First-principles data

transition-state theory on r²SCAN+rVV10 with PBEsol's prefactor run on a single Mo adatom on two layers of pseudomorphic Ti on Ta(110) (remark: not checked against measurements; the added element's arrangement is assumed) finished: per-path rate constant for hopping in the lowest-barrier direction at 25 °C = 1.3e+10 s⁻¹, per-path rate constant for hopping in the lowest-barrier direction at 100 °C = 4.1e+10 s⁻¹, per-path rate constant for hopping in the lowest-barrier direction at 250 °C = 1.6e+11 s⁻¹
transition-state theory on PBEsol with r²SCAN+rVV10's prefactor run on Bi/Mo(211) (single adatom) (remark: the same calculation in r2SCAN+rVV10 missed its lab check on barriers) finished: per-path rate constant for hopping in the lowest-barrier direction at 25 °C = 130000 s⁻¹, per-path rate constant for hopping in the lowest-barrier direction at 100 °C = 3.2e+06 s⁻¹, per-path rate constant for hopping in the lowest-barrier direction at 250 °C = 1.3e+08 s⁻¹, per-path rate constant for hopping in the lowest-barrier direction at 400 °C = 9.9e+08 s⁻¹
transition-state theory on HSE06//r²SCAN+rVV10 with r²SCAN+rVV10's prefactor run on single Re atom adsorbed on clean MgO(100) (remark: the same calculation in r2SCAN+rVV10 missed its lab check on barriers; assumes that the spin changes freely along the path) finished: per-path rate constant for hopping in the lowest-barrier direction at 25 °C = 1.2e+07 s⁻¹, per-path rate constant for hopping in the lowest-barrier direction at 100 °C = 1.5e+08 s⁻¹, per-path rate constant for hopping in the lowest-barrier direction at 250 °C = 2.7e+09 s⁻¹, per-path rate constant for hopping in the lowest-barrier direction at 400 °C = 1.3e+10 s⁻¹
transition-state theory on PBEsol with r²SCAN+rVV10's prefactor run on one In atom adsorbed on clean p(2×2)-reconstructed Si(100) with asymmetric dimers (remark: the same calculation in r2SCAN+rVV10 missed its lab check on barriers; the search for paths was incomplete; a saddle lies slightly off the traced path) finished: per-path rate constant for hopping in the lowest-barrier direction at 25 °C = 1.1e+08 s⁻¹, per-path rate constant for hopping in the lowest-barrier direction at 100 °C = 8.6e+08 s⁻¹, per-path rate constant for hopping in the lowest-barrier direction at 250 °C = 9.3e+09 s⁻¹, per-path rate constant for hopping in the lowest-barrier direction at 400 °C = 3.5e+10 s⁻¹
transition-state theory on r²SCAN+rVV10 run on Pb/Cu(100) (single adatom) (remark: this method missed its lab check on barriers) finished: per-path rate constant for hopping in the lowest-barrier direction at 25 °C = 890000 s⁻¹, per-path rate constant for hopping in the lowest-barrier direction at 100 °C = 1.6e+07 s⁻¹, per-path rate constant for hopping in the lowest-barrier direction at 250 °C = 4.1e+08 s⁻¹, per-path rate constant for hopping in the lowest-barrier direction at 400 °C = 2.5e+09 s⁻¹
transition-state theory on r²SCAN+rVV10 run on single Al atom adsorbed on the Ru(0001) surface at a biaxial tensile strain of 1.5% (remark: not checked against measurements) finished: per-path rate constant for hopping in the lowest-barrier direction at 25 °C = 6.3e+08 s⁻¹, per-path rate constant for hopping in the lowest-barrier direction at 100 °C = 3.7e+09 s⁻¹, per-path rate constant for hopping in the lowest-barrier direction at 250 °C = 2.7e+10 s⁻¹, per-path rate constant for hopping in the lowest-barrier direction at 400 °C = 8.3e+10 s⁻¹
transition-state theory on PBEsol with r²SCAN+rVV10's prefactor run on single Ag adatom on a MoSe2 monolayer (remark: the same calculation in r2SCAN+rVV10 missed its lab check on barriers) finished: per-path rate constant for hopping in the lowest-barrier direction at 25 °C = 3.5e+10 s⁻¹
transition-state theory on PBEsol run on single Au atom adsorbed on the Ti(0001) surface at a biaxial tensile strain of 1.5% (remark: not checked against measurements; only a scale, as the barrier is under 3 kT) finished: per-path rate constant for hopping in the lowest-barrier direction at 250 °C = 1.4e+11 s⁻¹, per-path rate constant for hopping in the lowest-barrier direction at 400 °C = 2.4e+11 s⁻¹
transition-state theory on r²SCAN+rVV10 run on a single Cl adatom on Al(100) (remark: this method missed its lab check on barriers; only a scale, as the barrier is under 3 kT) finished: per-path rate constant for hopping in the lowest-barrier direction at 25 °C = 4.1e+11 s⁻¹, per-path rate constant for hopping in the lowest-barrier direction at 100 °C = 6e+11 s⁻¹, per-path rate constant for hopping in the lowest-barrier direction at 250 °C = 9.4e+11 s⁻¹, per-path rate constant for hopping in the lowest-barrier direction at 400 °C = 1.2e+12 s⁻¹